DFT results

Mo5Al in C2/m / DFT-r2SCAN / lattice parameter a 9.870 Å / length of lattice vector b 3.148 Å / unit-cell edge length c 6.312 Å / density 9.068 g/cc / average nearest-neighbour interatomic distance 2.686 Å / cell angle beta (conventional cell) 108.9 degrees
ordered Ga0.5Al0.5As in P-3m1, substitutional silicon impurity at the gallium site (SiGa), 1 in 9 / DFT-r2SCAN / lattice parameter a 3.771 Å / unit-cell edge length c 6.039 Å / doped-site bond distance d_avg, averaged over the 6 nearest neighbours 2.632 Å / change in average atomic volume -0.429 %
In2HfO5, (001) film, about 11 Å thick (on the ordered crystal's own axes) / DFT-PBEsol / lattice parameter a 3.945 Å / length of lattice vector b 10.78 Å / average nearest-neighbour interatomic distance 2.030 Å / thickness between the outermost atoms 8.522 Å
W2MoSi5C8 in R3m, substitutional germanium impurity at the carbon site (GeC) (site 1 of 8), 12.5% Ge / DFT-r2SCAN / lattice parameter a 3.095 Å / unit-cell edge length c 70.03 Å / doped-site bond distance d_avg, averaged over the 3 nearest neighbours 2.518 Å / change in average atomic volume 7.095 %
CoSn2 (cobalt distannide) in I4/mcm, substitutional germanium impurity at the cobalt site (GeCo), 1 in 8 / DFT-r2SCAN / lattice parameter a 6.413 Å / unit-cell edge length c 5.515 Å / doped-site bond distance d_avg, averaged over the 10 nearest neighbours 2.806 Å / change in average atomic volume 4.925 %
Y5HfP6 in C2/m / DFT-r2SCAN / lattice parameter a 6.850 Å / length of lattice vector b 11.86 Å / unit-cell edge length c 6.850 Å / density 5.120 g/cc / average nearest-neighbour interatomic distance 2.740 Å / cell angle beta (conventional cell) 109.5 degrees
inverse Heusler Fe2CoGe, substitutional molybdenum impurity at the germanium site (MoGe), 1 in 8 / DFT-r2SCAN / lattice parameter a 5.712 Å / doped-site bond distance d_avg, averaged over the 8 nearest neighbours 2.478 Å / change in average atomic volume 1.196 %
MgZn2WN4 in I-42m, substitutional gold impurity at the magnesium site (AuMg), 1 in 5 / DFT-r2SCAN / lattice parameter a 4.724 Å / unit-cell edge length c 8.956 Å / doped-site bond distance d_avg, averaged over the 4 nearest neighbours 2.231 Å / change in average atomic volume 0.957 %
Fe6Co4PtNi in P4mm / DFT-r2SCAN / lattice parameter a 2.796 Å / unit-cell edge length c 18.22 Å
Au2GeSb in R-3m / DFT-r2SCAN / lattice parameter a 3.961 Å / unit-cell edge length c 18.65 Å / density 11.57 g/cc / average nearest-neighbour interatomic distance 2.722 Å / min. internuclear distance 2.676 Å
3R-silver indium oxide, substitutional chromium impurity at the silver site (CrAg), 14.3% Cr / DFT-r2SCAN / lattice parameter a 3.285 Å / unit-cell edge length c 18.90 Å / doped-site bond distance d_avg, averaged over the 2 nearest neighbours 1.989 Å / change in average atomic volume -0.241 %
Ca2MnBr6 in P-31m / r2SCAN+rVV10 / lattice parameter a 7.075 Å / unit-cell edge length c 6.300 Å